* La₂NSeF [C2/m, monoclinic], (110) slab, slab thickness = 3.8 Å: HSE06 (remark: doubtful: the cells may differ in a second way, such as a distortion that only some of them made, so their differences needn't come from the stated change) calculated electronic band gap 2.4 eV
* CsRb₂BiF₆ [R3, rhombohedral], neutral fluorine vacancy defect (site 2 of 2), supercell size: 40 atoms: PBEsol total magnetization of the cell 1 μB, maximum site-projected spin moment 0.159 μB
* ordered Cs₁.₅Rb₀.₅AgP [Pm, monoclinic], neutral rubidium-on-silver antisite, 32-atom supercell, referenced to the pure elements: r²SCAN formation enthalpy 1.5 eV
* HgZn7Se8 [Pm], neutral Se vacancy (site 5 of 8), 32-atom cell: HSE06 calculated maximum gap around the Fermi energy 1.641 eV, calculated E_LUMO − E_HOMO 1.641 eV
* KHg₄Bi₃ [P4/mmm, tetragonal]: HSE06 calculated electronic band gap 0.0 eV
* NpRh₃ [R-3m, rhombohedral]: MACE-MPA-0 (machine-learned potential) arithmetic mean of the Voigt and Reuss shear moduli 68.71 GPa, polycrystalline Young's modulus (Hill) 186.1 GPa, elastic modulus C11 290.5 GPa, elastic modulus C12 173.7 GPa, elastic modulus C44 76.61 GPa, Poisson's ratio ν_H in the Hill approximation 0.354
* RbNaSe [P4/nmm, tetragonal], (100) slab, slab thickness = 4.8 Å: HSEsol valence band maximum below the vacuum level 3.2 eV
* BaAgZn₂ [R-3m, rhombohedral], (11-20) slab, slab thickness = 6.7 Å: MS-PBEl density of electronic states g(E) within roughly 0.2 eV on either side of the Fermi level 0.673 states/eV per atom
* TiSbTe [Immm, orthorhombic], (001) slab, slab thickness = 12.9 Å: PBEsol surface energy per unit area 1.5 J/m2
* Y₃NiGa₃Sn₂ [P-62m, hexagonal], (10-10) slab, slab thickness = 18.7 Å: r²SCAN surface energy per unit area 0.8 J/m2
* Ti₅Ge [Cmmm, orthorhombic], (100) slab, slab thickness = 5.8 Å: HSE06 density of electronic states g(E) within roughly 0.2 eV on either side of the Fermi level 0.622 states/eV per atom
* Mg₂FeGa₃ [P6₃/mmc, hexagonal], neutral gallium-on-iron antisite, 36-atom supercell, referenced to the pure elements: SevenNet-l3i5 (machine-learned potential) formation enthalpy 0.5 eV
* Ga₇PAs₂Sb₄ [Cm, monoclinic], selenium at the arsenic position (site 2 of 2), on 1 of 6 sublattice sites: HSE06 calculated E_LUMO − E_HOMO 0.000 eV
* NpSe₃ [P2₁/m, monoclinic], isolated sheet, 2 ML: r²SCAN+D3(BJ) density of electronic states g(E) within roughly 0.2 eV on either side of the Fermi level 0.413 states/eV per atom, spin polarization around the Fermi energy 100 %, maximum site-projected spin moment 3.074 μB
* RbSnCl₃ [R-3, rhombohedral], thallium at the tin position, doped with 12.5% thallium: PBEsol total magnetization of the cell 0.998 μB, maximum site-projected spin moment 0.064 μB
* Li2RuBr6 [R-3]: r²SCAN+rVV10 R(589 nm) 16.39 %, real refractive index (589 nm) 2.263, extinction coefficient at 589 nm 0.423, real refractive index (193 nm) 1.638, extinction coefficient at 193 nm 0.092
* Sn2Te3 [C2/m]: LDA density of electronic states g(E) within roughly 0.4 eV on either side of the Fermi level 0.514 states/eV per atom
* LaRhAl2 [Cmcm], (110) surface, 11.8 Å film: v2-sregTM workfunction 4.3 eV
* BaMgAg2In [I-4m2], (100) surface, 6.8 Å film: HISS (remark: doubtful: it includes the strain energy of another functional's geometry) surface energy per unit area 0.6 J/m2
* Pd₂Cu₃Ga₈ [Cmmm, orthorhombic], (010) slab, slab thickness = 12.3 Å: PET-OMat-S (machine-learned potential) surface energy per unit area 0.9 J/m2
* La₂Rh₂Zn [C2/c, monoclinic], (001) slab, slab thickness = 3.8 Å: r²SCAN+D3(BJ) density of electronic states g(E) within roughly 0.2 eV on either side of the Fermi level 0.581 states/eV per atom
* ThBrCl [P2₁/m, monoclinic], isolated sheet, layer number N = 1: r²SCAN+D3(BJ) formation energy -1.9 eV/atom
* NbRuNiAl [I-4m2, tetragonal], (100) slab, slab thickness = 6.0 Å: PBEsol workfunction 4.4 eV
* BaSrIr2O6 [P3m1]: rSCAN density of electronic states g(E) within roughly 0.4 eV on either side of the Fermi level 0.437 states/eV per atom
* YRu6P4 [P-6m2], neutral P-on-Ru antisite (11-fold site), 33-atom cell: LDA density of electronic states g(E) within roughly 0.4 eV on either side of the Fermi level 0.422 states/eV per atom
* Zr4TiZn [Cmmm]: HSE06 density of electronic states g(E) within roughly 0.4 eV on either side of the Fermi level 0.964 states/eV per atom
* BaInAs [Pnma, orthorhombic], (001) slab, slab thickness = 9.5 Å: PET-OMat-S (machine-learned potential) surface energy per unit area 0.4 J/m2
* TiNbN₂ [P2/m, monoclinic], neutral titanium vacancy defect (site 1 of 2), 24-atom supercell, referenced to the pure elements: PBEsol formation enthalpy 2.7 eV
* RuRhZnSn [F-43m], (110) surface, 4.4 Å film: HSE06 (remark: doubtful: it includes the strain energy of another functional's geometry) surface energy per unit area 1.8 J/m2
* Ta₃Cr₂Mn [Cmmm, orthorhombic]: PET-OMat-S (machine-learned potential) K_0 221 GPa
* CaF2 [Fm-3m], (311) surface, 11.5 Å film: HISS electron affinity χ 1.1 eV
* ordered Ba₀.₅Sr₀.₅Te [P4/mmm, tetragonal], (110) slab, slab thickness = 10.2 Å: HSE06 valence band maximum below the vacuum level 4.8 eV